Task: estimate the HSE06 result for Cs$_{3}$Sb$_{2}$I$_{6}$Cl$_{3}$ (P3m1, #156).
Answer: calculated smallest direct gap 2.42 eV

Task: estimate the HSE06 result for BaIn2Te4 (C222).
Answer: calculated band gap 1.5 eV

Task: estimate the r2SCAN result for Mg$_{3}$Rh$_{5}$B$_{2}$ (P4/mbm, #127).
Answer: density 7.78 g/cm³, energy above the convex hull of competing phases -35 meV/atom, cohesive energy 5.07 eV/atom and DOS(E$_{F}$) 0.29 per eV per atom

Q: What does PBEsol give for Ti$_{3}$CdN (Pm$\bar{3}$m, #221)?
A: The average volume per atom is 14 Å³ per atom.

When Sc2Se3 (Fddd) is measured, the cohesive energy is 4.91 eV per atom (heats of formation). When Sc2Se3 (Sc2S3 type, orthorhombic, Fddd) is measured, the density is 4.55 g/cm³ (298 K).
Task: estimate the r2SCAN result for scandium(III) selenide (Sc$_{2}$Se$_{3}$) (R$\bar{3}$, #148).
Answer: density 4.40 g/cm³, energy above the convex hull of competing phases 18 meV/atom and cohesive energy 5.08 eV/atom

Q: What does HSE06 give for Cd$_{2}$OBr$_{2}$ (P3m1, #156)?
A: The calculated smallest direct gap is 1.71 eV.

Task: estimate the r2SCAN result for YHfNbH$_{3}$ (P4/nmm, #129).
Answer: formation energy per atom -0.5 eV/atom

Task: estimate the HSE06 result for Sr2H3I (P-3m1).
Answer: calculated band gap 3.0 eV

Q: What does PBEsol, harmonic give for YIr$_{3}$GaSi (P$\bar{6}$m2, #187) (element: Y)?
A: The minimum PBEsol ω$_{opt}$ at Γ (< 0 if imaginary) is 41 cm^-1, the highest Γ-point phonon frequency without LO-TO splitting (PBEsol) is 425 cm^-1, the PBEsol frequency of the softest cell-doubling mode (negative values denote imaginary modes) is -49 cm^-1, the most negative phonon frequency (PBEsol, 0 if no imaginary modes) is -49 cm^-1 and the highest phonon frequency calculated with PBEsol is 443 cm^-1.

Q: What does r²SCAN+rVV10 give for CsAuF6 (R-3)?
A: The formation energy per atom is -1.7 eV/atom.

Q: What does r²SCAN+rVV10 give for Rh$_{2}$PtBe$_{4}$ (I4/mmm, #139)?
A: The density is 10.03 g/cm³, the energy above the convex hull of competing phases is 30 meV/atom, the cohesive energy is 5.43 eV/atom and the DOS(E$_{F}$) is 0.19 per eV per atom.

Task: estimate the r2SCAN result for LaFeN$_{2}$ (P4/mmm, #123).
Answer: density 6.94 g/cm³, cohesive energy 5.45 eV/atom and DOS(E$_{F}$) 0.165 per eV per atom

Task: estimate the r2SCAN result for sodium tetrachloroberyllate (Na$_{2}$BeCl$_{4}$) (Pc, #7).
Answer: calculated smallest direct gap 5.86 eV

Q: What does G0W0 from r²SCAN (with r²SCAN's spin-orbit coupling added) give for Cs$_{2}$Sn$_{2}$O$_{3}$ (I2$_{1}$3, #199)?
A: The calculated lowest direct G₀W₀ quasiparticle gap including SOC is 2.81 eV and the lowest direct bandgap relative to the fundamental bandgap (one-shot GW with spin-orbit interaction) is 0.00 eV.

Task: estimate the r²SCAN, of the electrons alone result for ScOI (C2/m).
Answer: n$_{max}$ − n$_{min}$ 0.244 and real part of the refractive index 2.166

Measurements on UO2(SO4) (phase not stated) find a density of 5.24 g/cm³.
Task: estimate the r2SCAN result for beta-UO2(SO4) (P21/c).
Answer: density 4.89 g/cm³, energy above the convex hull of competing phases -82 meV/atom and cohesive energy 5.55 eV/atom